DFT results

Task: estimate the PET-MAD-S 1.6 (machine-learned potential) result for KIn3Sb2Te2 (P-4m2) (remark: doubtful: the cell is unstable against strain in DFT).
Answer: polycrystalline shear modulus in the Voigt-Reuss-Hill approximation 12.32 GPa, VRH-averaged elastic modulus E 32.42 GPa, elastic stiffness coefficient c11 54.85 GPa, elastic stiffness coefficient c12 9.13 GPa, elastic stiffness coefficient c13 22.15 GPa and elastic stiffness coefficient c33 48.36 GPa

Q: What does DFT (PBEsol) give for Co3Cu5 (Pmm2)?
A: The volume per atom is 11.0 Å^3/atom.

Q: What does r2SCAN meta-GGA give for Ti4MnAu3 (P4/mmm)?
A: The E_form is -0.39 eV/atom.

Task: estimate the r2SCAN meta-GGA result for Ti2CoPd2Si4 (P-3m1) (ε_[11-20] = +0.8%, uniaxial).
Answer: unit cell dimension a 4.023 Å, length of lattice vector c 9.859 Å, density 5.734 g/cm³, mean nearest-neighbour distance 2.411 Å, shortest Ti–neighbor distance in the first coordination shell 2.340 Å and longest Ti bond length in the first coordination shell 2.523 Å

Task: estimate the r2SCAN meta-GGA result for YPdAl5 (P4/mmm) (+1% strain along the [100] axis, no transverse cell relaxation).
Answer: density of states N(E) averaged over approximately E_F ± 0.2 eV 0.290 states/eV per atom, strain-induced change in total energy 1.120 meV atom⁻¹ and uniaxial tensile stress (negative in compression) 1.945 GPa

Q: What does DFT (PBEsol) give for ordered Ga0.625Al0.375As (R3m) (R3m-type order, 12% pairs of dissimilar atoms)?
A: The E_form is -0.36 eV/atom.

Task: estimate the GAM result for Ti5Te4 (I4/m).
Answer: density of states N(E) averaged over approximately E_F ± 0.2 eV 0.804 states/eV per atom

Q: What does PET-OMat-S (machine-learned potential) give for CuAuBiSn2 (P3m1)?
A: The bulk modulus B is 55 GPa.

Q: What does DFT-LDA give for H2Mn2O3 (P-3m1) (remark: not the ground state)?
A: The largest single-site spin moment (m_max) is 4.263 μ_B.

Q: What does MS-PBEl give for LiLa2O3H (Immm) (+4.5% shear strain between [100] and [010])?
A: The electron effective mass is 0.66 m_e.

Task: estimate the DFT-LDA result for Y4AsSb2Se (Imma) (Imma-type order, 46% pairs of dissimilar atoms) (remark: doubtful: it includes the strain energy of another functional's geometry).
Answer: E_form -1.52 eV/atom

Q: What does revPBE0 give for Ac2HfN2Se2 (I4/mmm) (same cell size and shape as Ac2HfN2S2)?
A: The strong optical absorption onset E_onset at 10 μm⁻¹ is 3.774 eV, the R at 589 nm is 21.60 %, the optical constant n at 589 nm is 2.737, the extinction coefficient at 589 nm is 0.000, the optical constant n at 193 nm is 3.088 and the extinction coefficient at 193 nm is 1.379.

Task: estimate the r2SCAN+rVV10 result for SnTe2 (P63mc) (ε_[0001] = -3%, uniaxial) (remark: doubtful).
Answer: density of states N(E) averaged over approximately E_F ± 0.2 eV 0.351 states/eV per atom

Task: estimate the PET-OMat-S (machine-learned potential) result for In3GaAs2Sb2 (Pmm2) (-1% uniaxial strain along [010]).
Answer: volume per atom 31.3 Å^3/atom

Task: estimate the SCAN+rVV10 result for Zr4NiGa (P4/mcc) (at 12 GPa).
Answer: density of states N(E) averaged over approximately E_F ± 0.4 eV 1.070 states/eV per atom

Task: estimate the r2SCAN meta-GGA result for CoV (Pm-3m) (remark: doubtful: the average over energy may be far from the value at the Fermi level itself, and can even change the other way).
Answer: density of states N(E) averaged over approximately E_F ± 0.2 eV 0.521 states/eV per atom

Q: What does r2SCAN+rVV10 give for AgMnTiS4 (Imma)?
A: The net spin moment is 0.00 μ_B/atom.

Task: estimate the DFT (PBEsol) result for β-HgS (F-43m).
Answer: E_form -0.18 eV/atom
As measured, it has a formation enthalpy of -54 kJ/mol (β, cubic).

Q: What does optB88-vdW give for TlAu2Sb (P4/mmm)?
A: The density of states N(E) averaged over approximately E_F ± 0.2 eV is 0.444 states/eV per atom and the average v_F is 9.468 10⁵ m/s.

Q: What does r2SCAN+D3(BJ) give for HfPtSe4 (P1)?
A: The computed E_g is 0.71 eV.

Task: estimate the HISS+SOC result for Sr2YO3 (P-3m1) (P3m1-type order, 33% pairs of dissimilar atoms).
Answer: density of states N(E) averaged over approximately E_F ± 0.4 eV 0.203 states/eV per atom and energy difference ΔE with respect to the P-3m1 arrangement having 33% dissimilar-atom pairs 0.000 meV atom⁻¹

Task: estimate the DFT (PBEsol) result for Fe2Pd3Pt2Ni (Amm2) (-1.5% uniaxial strain along [010]).
Answer: density of states N(E) averaged over approximately E_F ± 0.2 eV 1.032 states/eV per atom, spin polarization around the Fermi energy -37.20 %, largest single-site spin moment (m_max) 2.909 μ_B and uniaxial tensile stress (negative in compression) -4.285 GPa

Q: What does HSE06 hybrid DFT give for Y4Sb3Bi (Cmmm) (remark: doubtful: it includes the strain energy of another functional's geometry)?
A: The energy difference ΔE with respect to the I4/mmm ordered configuration is -0.828 meV atom⁻¹.

Task: estimate the r2SCAN meta-GGA result for IrNiSi (P4/nmm).
Answer: volume per atom 12.3 Å^3/atom